First-principles data

CoPt2Al4 intermetallic [P2/m, No. 10]
functional: r2SCAN meta-GGA
mean density of states in a window of roughly ±0.4 eV centred on EF: 0.195 states/eV per atom
mixing energy relative to Pt3Al4 and Co3Al4 in the R-3m structure: -10.28 meV per atom

Ba2Rh3PdSb4 (barium rhodium palladium antimonide) [C222, No. 21], Cd_Sb (site 2 of 3), on 1 of 12 sublattice sites
functional: r2SCAN meta-GGA
a: 6.674 Å
b: 6.709 Å
cell length c: 10.49 Å
average bond length at the dopant site (4 nearest neighbors): 2.756 Å
per-atom volume change ΔV/V0: -0.139 %

FeNiSe4 [C2/m], sheet, 1 layer
functional: PBEsol+DMFT
largest long-lived d-shell local moment in the paramagnetic state: 1.411 Bohr magnetons
largest instantaneous d-shell moment m_inst: 2.062 Bohr magnetons
QP mass enhancement: 2.675

Ag3GaAl2 intermetallic [Pmmn, No. 59], Vac_Ag⁰ (site 1 of 2), relative to the pure elements, supercell of 24 atoms
functional: DFT (PBEsol)
formation energy: 0.77 eV

In4N3As [P3m1, No. 156], (11-20) facet, film 7.3 angstroms in thickness
functional: DFT (PBEsol)
surface energy γ: 0.73 J m⁻²

TiAg2Al9 intermetallic [P4/mmm, No. 123], Ga_Al (site 4 of 4), Ga doping level: 5.56%
functional: r2SCAN meta-GGA
mean density of states in a window of roughly ±0.4 eV centred on EF: 0.382 states/eV per atom

IrGe4 (iridium germanide) [P3_121, No. 152], Be_Ir, on 1 of 6 sublattice sites
functional: HSE06 hybrid DFT
energy of substitution: 3.61 eV

Ta5Mo intermetallic [P-3m1, No. 164], (10-10) facet, film 12.0 angstroms in thickness
functional: r2SCAN+SOC
vacuum work function: 3.84 eV